First-principles data

dissociative electron attachment to gas-phase SnH3I yielding I⁻ and SnH3 by r2SCAN-D4//ωB97X-D3(BJ) (remark: not checked against measurements) => reaction threshold energy from thermochemistry at 0 K -0.29 eV
gas-phase dissociative electron attachment e⁻ + Hf(SiMe3)Cl3 → Hf(SiMe3)Cl2⁻ + Cl by ωB97M-V//ωB97X-D3(BJ) (remark: not checked against measurements; a ground state's spin is unsure) => reaction threshold energy from thermochemistry at 0 K 4.39 eV
gas-phase Pd(CO)2⁺ production via e⁻ + Pd(CO)3 → Pd(CO)2⁺ + CO + 2e⁻ by PBE0-D3(BJ)//ωB97X-D3(BJ) (remark: not checked against measurements) => reaction threshold energy from thermochemistry at 0 K 9.22 eV
dissociative electron attachment to gas-phase GaCl2(NH2) yielding Cl⁻ and GaCl(NH2) by PBE0-D3(BJ)//ωB97X-D3(BJ) (remark: not checked against measurements) => reaction threshold energy from thermochemistry at 0 K 0.77 eV
gas-phase dissociative electron attachment e⁻ + NbMe → Nb + CH3⁻ by r2SCAN-D4//ωB97X-D3(BJ) (remark: not checked against measurements) => reaction threshold energy from thermochemistry at 0 K 2.50 eV
gas-phase dissociative ionization e⁻ + Pd(allyl)(NH2) → Pd(allyl)⁺ + NH2 + 2 e⁻ by ωB97M-V//ωB97X-D3(BJ) (remark: not checked against measurements) => reaction threshold energy from thermochemistry at 0 K 9.06 eV
gas-phase dissociative electron attachment e⁻ + Sb(OMe)2 → Sb(OMe)⁻ + OCH3 by PBE0-D3(BJ)//ωB97X-D3(BJ) (remark: not checked against measurements) => reaction threshold energy from thermochemistry at 0 K 1.56 eV
ionizing electron–AlH(PH3) collision producing AlH + PH3⁺ + 2e in the gas phase by CCSD(T)//ωB97X-D3(BJ) (remark: not checked against measurements) => reaction threshold energy from thermochemistry at 0 K 10.03 eV
gas-phase dissociative ionization e⁻ + Zn(allyl)Me → ZnMe + allyl⁺ + 2 e⁻ by ωB97M-V//ωB97X-D3(BJ) (remark: not checked against measurements) => reaction threshold energy from thermochemistry at 0 K 10.47 eV
the gas-phase dissociative ionization e⁻ + NEt2 → CH3CH2NCH2 + CH3⁺ + 2 e⁻, parent molecule: diethylaminyl radical by B2GP-PLYP-D3(BJ)//ωB97X-D3(BJ) (remark: not checked against measurements) => reaction threshold energy from thermochemistry at 0 K 10.70 eV
gas-phase dissociative ionization e⁻ + LaCl2(NHMe) → LaCl(NHMe) + Cl⁺ + 2 e⁻ by B2GP-PLYP-D3(BJ)//ωB97X-D3(BJ) (remark: not checked against measurements) => reaction threshold energy from thermochemistry at 0 K 18.25 eV
the gas-phase dissociative electron attachment e⁻ + MgH(OEt) → Mg(OEt)⁻ + H by CCSD(T)//ωB97X-D3(BJ) (remark: not checked against measurements) => reaction threshold energy from thermochemistry at 0 K 1.73 eV
the gas-phase dissociative ionization e⁻ + GaMe(OtBu) → GaMe⁺ + OtBu + 2 e⁻ by ωB97M-V//ωB97X-D3(BJ) (remark: not checked against measurements) => reaction threshold energy from thermochemistry at 0 K 10.13 eV
the gas-phase dissociative electron attachment e⁻ + Zr(SiH3)4 → Zr(SiH3)3⁻ + SiH3 by ωB97M-V//ωB97X-D3(BJ) (remark: not checked against measurements) => reaction threshold energy from thermochemistry at 0 K 0.19 eV
gas-phase ion-pair dissociation e⁻ + CrOF → CrF⁺ + O⁻ + e⁻ by ωB97M-V//ωB97X-D3(BJ) (remark: not checked against measurements; unsure, as CCSD(T) disagrees) => reaction threshold energy from thermochemistry at 0 K 11.35 eV
gas-phase dissociative electron attachment e⁻ + Rh(MeCp)(cod) → Rh(MeCp)⁻ + cod, cod: 1,5-cyclooctadiene by ωB97M-V//ωB97X-D3(BJ) (remark: not checked against measurements) => reaction threshold energy from thermochemistry at 0 K 2.96 eV
gas-phase dissociative ionization e⁻ + SiF3(SMe) → SiF2(SMe)⁺ + F + 2 e⁻ by ωB97M-V//ωB97X-D3(BJ) (remark: not checked against measurements) => reaction threshold energy from thermochemistry at 0 K 14.31 eV
the gas-phase ion-pair formation e⁻ + OsH2 → OsH⁺ + H⁻ + e⁻ by PBE0-D3(BJ)//ωB97X-D3(BJ) (remark: not checked against measurements) => reaction threshold energy from thermochemistry at 0 K 10.38 eV
gas-phase SiF3⁺ production via e⁻ + SiF3(NH3) → SiF3⁺ + NH3 + 2e⁻ by r2SCAN-D4//ωB97X-D3(BJ) (remark: not checked against measurements) => reaction threshold energy from thermochemistry at 0 K 9.75 eV
the gas-phase dissociative ionization e⁻ + CFI → CI⁺ + F + 2 e⁻ by CCSD(T)//ωB97X-D3(BJ) => reaction threshold energy from thermochemistry at 0 K 13.25 eV
Sn(NH2)2⁻ + F dissociation channel of electron attachment to an isolated SnF(NH2)2 molecule by B2GP-PLYP-D3(BJ)//ωB97X-D3(BJ) (remark: not checked against measurements) => reaction threshold energy from thermochemistry at 0 K 3.01 eV
gas-phase dissociative electron attachment e⁻ + Ru(MeCp) → Ru⁻ + MeCp by CCSD(T)//ωB97X-D3(BJ) (remark: not checked against measurements; some of this molecule's thresholds have a large triples correction; an atom's spin-orbit lowering may be too small) => reaction threshold energy from thermochemistry at 0 K 2.37 eV
gas-phase ion-pair dissociation e⁻ + AsOBr2 → AsOBr⁺ + Br⁻ + e⁻ by r2SCAN-D4//ωB97X-D3(BJ) (remark: not checked against measurements) => reaction threshold energy from thermochemistry at 0 K 8.10 eV
TiCl(OH)2⁺ + OH⁻ channel in the electron-impact ion-pair dissociation of gas-phase TiCl(OH)3 by CCSD(T)//ωB97X-D3(BJ) (remark: not checked against measurements; some of this molecule's thresholds have a large triples correction) => reaction threshold energy from thermochemistry at 0 K 10.69 eV
the gas-phase dissociative ionization e⁻ + C2F5CH2OH → C2F5⁺ + CH2OH + 2 e⁻, parent molecule: 2,2,3,3,3-pentafluoro-1-propanol by PBE0-D3(BJ)//ωB97X-D3(BJ) => reaction threshold energy from thermochemistry at 0 K 13.01 eV
RuO3⁻ + O dissociation channel of electron attachment to an isolated RuO4 molecule by PBE0-D3(BJ)//ωB97X-D3(BJ) (remark: not checked against measurements) => reaction threshold energy from thermochemistry at 0 K 0.63 eV
ionizing electron–Nb(SH)2 collision producing Nb(SH) + SH⁺ + 2e in the gas phase by B2GP-PLYP-D3(BJ)//ωB97X-D3(BJ) (remark: not checked against measurements) => reaction threshold energy from thermochemistry at 0 K 14.07 eV
the gas-phase ion-pair formation e⁻ + Sn(OAc)2 → Sn(OAc)⁺ + OAc⁻ + e⁻ by r2SCAN-D4//ωB97X-D3(BJ) (remark: not checked against measurements) => reaction threshold energy from thermochemistry at 0 K 7.71 eV
dissociative electron attachment to gas-phase CHF2CN yielding F⁻ and CHFCN, parent molecule: difluoroacetonitrile by CCSD(T)//ωB97X-D3(BJ) (remark: not checked against measurements) => reaction threshold energy from thermochemistry at 0 K 1.23 eV
the gas-phase ion-pair formation e⁻ + SiCl(SH) → SiCl⁺ + SH⁻ + e⁻ by PBE0-D3(BJ)//ωB97X-D3(BJ) (remark: not checked against measurements) => reaction threshold energy from thermochemistry at 0 K 8.88 eV
TiCl3(OH2)⁺ formation from gas-phase TiCl4(OH2) (e⁻ + TiCl4(OH2) → TiCl3(OH2)⁺ + Cl + 2e⁻) by B2GP-PLYP-D3(BJ)//ωB97X-D3(BJ) (remark: not checked against measurements) => reaction threshold energy from thermochemistry at 0 K 10.78 eV
gas-phase dissociative ionization e⁻ + SiCl2(py) → SiCl2 + pyridine⁺ + 2 e⁻, py: pyridine by B2GP-PLYP-D3(BJ)//ωB97X-D3(BJ) (remark: not checked against measurements) => reaction threshold energy from thermochemistry at 0 K 10.21 eV